Calculated properties

compound; space group; theory; magnetic moment [μB per atom]
Lu8Ge3RuO20; P1; r2SCAN; 0.00